According to HSE06, W_Zn with added H near the a-Al₂O₃/a-InGaZn₄O₇ interface (6.9 Å into the amorphous InGaZn4O7 from interface 1) (remark: one site in one model; not checked against measurements) has a binding energy (positive if bound) relative to interstitial H 6.9 Å into the amorphous InGaZn₄O₇, Fermi level at the VBM of amorphous InGaZn₄O₇ of -1.00 eV, an E_b (positive if bound) vs. interstitial H 6.9 Å into amorphous InGaZn₄O₇, E_F at mid-gap of amorphous InGaZn₄O₇ of -1.00 eV and a hydrogen binding energy with respect to interstitial H 6.9 Å into amorphous InGaZn₄O₇ (positive = bound), Fermi level at the conduction-band minimum of amorphous InGaZn₄O₇ of -0.99 eV.